DFT results

* Mg2NbN3 [R3c]: DFT-r2SCAN volume 10.7 Å³/atom
* bismuth osmium oxide (BiOsO4) [Cmcm, No. 63]: DFT-r2SCAN shear modulus 61 GPa, E-modulus 160 GPa